Simulation summary

compound; case; theory; lowest Hirshfeld spin population on one tert-butyl ligand; highest Hirshfeld spin population on one tert-butyl ligand
gaseous BH(tBu)2⁺; doublet, cation of: bis(tert-butyl)borane; ωB97X-D3(BJ); 0.10; 0.70